DFT results

crystal  case  functional  remark  Ge 3d5/2 BE (vs. E_vac of the adsorbate-free surface, one-point calibration to experiment) [eV]  Ge 3d5/2 CLS relative to the substrate component [eV]  initial-state contribution to the Ge 3d5/2 core-level shift relative to the substrate peak [eV]  final-state (screening) contribution to the Ge 3d5/2 binding energy shift from the substrate line [eV]
bare Ge(100), with buckled dimers (p(2×2))  surface Ge atom (bonded to 4 Ge, and to Hf of the adsorbate; 1.8 Å below the adsorbate-free surface's top heavy atom) beside the adsorbed product of the step Hf(NMe2)3* → Hf(NMe2)2* + NMe2* (earlier: Hf(NMe2)4 dissociates at its bond to NMe2), coverage 0.78 per nm²  r2SCAN ΔSCF on r2SCAN+rVV10 geometries  its lab check passed, but had no case like this; a 3p hole stands in for the 3d one; the product may have lower forms  33.91  0.11  0.15  -0.04